Calculated properties

DFT-r2SCAN run on LaIrZn2 in Cmcm finished: states at the Fermi level per eV per atom of its element (La 5d) = 0.71, states at the Fermi level per eV per atom of its element (La 4f) = 0.13, states at the Fermi level per eV per atom of its element (Ir 5d) = 0.46, states at the Fermi level per eV per atom of its element (Zn 3d) = 0.011